Calculated properties

When Se on O's site in β-Ga2O3 [C2/m] (threefold (two octahedral Ga neighbors) O site, charge +2, Se relaxed off the site, no free-carrier scattering, 1e20 defects/cm³) is calculated with HSE06 (partly with r²SCAN force constants) + T-matrix and Boltzmann transport (remark: the same calculation in r2SCAN missed its lab check on dopants that give free carriers; the defect's scattering is probably a little low), the average phonon-defect scattering rate at 1.5 THz is 15 ns⁻¹, the average phonon-defect scattering rate at 2 THz is 79 ns⁻¹, the average phonon-defect scattering rate at 3 THz is 120 ns⁻¹, the average phonon-defect scattering rate at 4 THz is 150 ns⁻¹ and the average phonon-defect scattering rate at 6 THz is 140 ns⁻¹. When a zinc interstitial defect in beta-Si3N4 [P6_3/m] (charge q = 0, n_def = 1×10²⁰ cm⁻³) is calculated with HSE06 (partly with r²SCAN force constants) + T-matrix and Boltzmann transport (remark: the same calculation in r2SCAN missed its lab check; this method makes the pure crystal's conductivity far too high; rough, as an atom is too loosely held to be harmonic), the average phonon-defect scattering rate at 2 THz is 1.4 ns⁻¹, the average phonon-defect scattering rate at 3 THz is 21 ns⁻¹, the average phonon-defect scattering rate at 4 THz is 27 ns⁻¹, the average phonon-defect scattering rate at 6 THz is 68 ns⁻¹, the average phonon-defect scattering rate at 8 THz is 64 ns⁻¹ and the average phonon-defect scattering rate at 12 THz is 130 ns⁻¹. We ran r²SCAN + T-matrix and Boltzmann transport on zinc-site cobalt in wurtzite ZnO (charge state +1, 4 unpaired electrons, free-carrier scattering neglected, defect concentration 1 × 10²⁰ cm⁻³) (remark: this method missed its lab check on dopants that give free carriers; the defect's scattering is probably a little low; leaves out scattering by the defect's spin or reorientation; the change in the bonds probably reaches beyond the atoms calculated; the longest shear waves are probably too slow) and found that its average phonon-defect scattering rate at 0.5 THz is 0.0077 ns⁻¹ and its average phonon-defect scattering rate at 1 THz is 0.097 ns⁻¹. We ran r²SCAN + T-matrix and Boltzmann transport on gallium-site manganese in wurtzite GaN (charge state +2, 2 unpaired electrons, free-carrier scattering neglected, defect concentration 1 × 10²⁰ cm⁻³) (remark: this method missed its lab check on dopants that give free carriers; the defect's scattering is probably a little low; leaves out scattering by the defect's spin or reorientation; the change in the bonds probably reaches beyond the atoms calculated) and found that its average phonon-defect scattering rate at 1 THz is 0.014 ns⁻¹, its average phonon-defect scattering rate at 1.5 THz is 0.085 ns⁻¹, its average phonon-defect scattering rate at 2 THz is 0.32 ns⁻¹, its average phonon-defect scattering rate at 3 THz is 2.3 ns⁻¹, its average phonon-defect scattering rate at 4 THz is 13 ns⁻¹ and its average phonon-defect scattering rate at 6 THz is 57 ns⁻¹. We ran r²SCAN + T-matrix and Boltzmann transport on F on Te's site in ZnTe [F-43m] (charge +1, F relaxed off the site, no free-carrier scattering, 1e20 defects/cm³) (remark: this method missed its lab check on dopants that give free carriers; the defect's scattering is probably a little low) and found that its average phonon-defect scattering rate at 0.5 THz is 0.91 ns⁻¹, its average phonon-defect scattering rate at 1 THz is 31 ns⁻¹, its average phonon-defect scattering rate at 1.5 THz is 75 ns⁻¹ and its average phonon-defect scattering rate at 2 THz is 81 ns⁻¹. When phosphorus-site chlorine in zinc-blende InP (charge state 0, off-center Cl resembling a vacancy-interstitial pair, defect density 1e20 cm⁻³) is calculated with r²SCAN + T-matrix and Boltzmann transport (remark: this method missed its lab check; rough, as an atom is too loosely held to be harmonic), the average phonon-defect scattering rate at 0.5 THz is 0.83 ns⁻¹, the average phonon-defect scattering rate at 1 THz is 62 ns⁻¹, the average phonon-defect scattering rate at 1.5 THz is 130 ns⁻¹, the average phonon-defect scattering rate at 2 THz is 72 ns⁻¹ and the average phonon-defect scattering rate at 3 THz is 65 ns⁻¹. We ran PBEsol (partly with r²SCAN force constants) + T-matrix and Boltzmann transport on interstitial Mg in C [Fd-3m] (charge -2, no free-carrier scattering, 1e20 defects/cm³) (remark: the same calculation in r2SCAN missed its lab check on dopants that give free carriers; from a small supercell, whose images affect the defect strongly) and found that its average phonon-defect scattering rate at 4 THz is 2.4 ns⁻¹, its average phonon-defect scattering rate at 6 THz is 29 ns⁻¹, its average phonon-defect scattering rate at 8 THz is 330 ns⁻¹, its average phonon-defect scattering rate at 12 THz is 220 ns⁻¹, its average phonon-defect scattering rate at 16 THz is 220 ns⁻¹ and its average phonon-defect scattering rate at 24 THz is 200 ns⁻¹. We ran HSE06 (partly with r²SCAN force constants) + T-matrix and Boltzmann transport on zinc-site silicon in ZnInGaO4 [R3m] (modeled as ordered, q = +2 defects at 1E20/cm³, no phonon scattering by electrons or holes) (remark: the same calculation in r2SCAN missed its lab check on dopants that give free carriers; the defect's scattering is probably a little low; the real, disordered material conducts heat much less well) and found that its average phonon-defect scattering rate at 0.5 THz is 0.12 ns⁻¹ and its average phonon-defect scattering rate at 1 THz is 3.4 ns⁻¹. We ran HSE06 (partly with r²SCAN force constants) + T-matrix and Boltzmann transport on N on O's site in monoclinic ZrO2 [P21/c] (threefold O site, charge -1, no free-carrier scattering, 1e20 defects/cm³) (remark: the same calculation in r2SCAN missed its lab check on dopants that give free carriers; the defect's scattering is probably a little low; the host's anharmonic force constants fit less well than usual) and found that its average phonon-defect scattering rate at 1.5 THz is 0.13 ns⁻¹, its average phonon-defect scattering rate at 2 THz is 0.40 ns⁻¹ and its average phonon-defect scattering rate at 8 THz is 22 ns⁻¹. When indium-site tungsten in wurtzite InN [P6_3mc] (net charge +3 per defect, number density 1 x 10^20/cm^3, scattering by free charge carriers excluded) is calculated with HSE06 (partly with r²SCAN force constants) + T-matrix and Boltzmann transport (remark: the same calculation in r2SCAN missed its lab check on dopants that give free carriers; the defect's scattering is probably a little low; from a small supercell, whose images affect the defect strongly), the average phonon-defect scattering rate at 0.5 THz is 0.025 ns⁻¹, the average phonon-defect scattering rate at 1 THz is 0.45 ns⁻¹, the average phonon-defect scattering rate at 1.5 THz is 2.8 ns⁻¹, the average phonon-defect scattering rate at 2 THz is 11 ns⁻¹, the average phonon-defect scattering rate at 3 THz is 68 ns⁻¹ and the average phonon-defect scattering rate at 4 THz is 73 ns⁻¹. We ran HSE06 (partly with r²SCAN force constants) + T-matrix and Boltzmann transport on magnesium-site arsenic in MgO [Fm-3m] (charge-neutral paramagnetic centers with 1 unpaired electron, N_def = 1×10^20 cm^-3) (remark: the same calculation in r2SCAN missed its lab check; leaves out scattering by the defect's spin or reorientation) and found that its average phonon-defect scattering rate at 2 THz is 2.1 ns⁻¹, its average phonon-defect scattering rate at 3 THz is 270 ns⁻¹, its average phonon-defect scattering rate at 4 THz is 45 ns⁻¹, its average phonon-defect scattering rate at 6 THz is 110 ns⁻¹, its average phonon-defect scattering rate at 8 THz is 120 ns⁻¹ and its average phonon-defect scattering rate at 12 THz is 170 ns⁻¹. When Cr on Al's site in zinc-blende AlP [F-43m] (charge +1, 2 unpaired electrons, no free-carrier scattering, 1e20 defects/cm³) is calculated with HSE06 (partly with r²SCAN force constants) + T-matrix and Boltzmann transport (remark: the same calculation in r2SCAN missed its lab check on dopants that give free carriers; the defect's scattering is probably a little low; leaves out scattering by the defect's spin or reorientation), the average phonon-defect scattering rate at 1 THz is 0.094 ns⁻¹, the average phonon-defect scattering rate at 1.5 THz is 0.52 ns⁻¹, the average phonon-defect scattering rate at 2 THz is 1.9 ns⁻¹, the average phonon-defect scattering rate at 3 THz is 33 ns⁻¹, the average phonon-defect scattering rate at 4 THz is 82 ns⁻¹ and the average phonon-defect scattering rate at 6 THz is 64 ns⁻¹.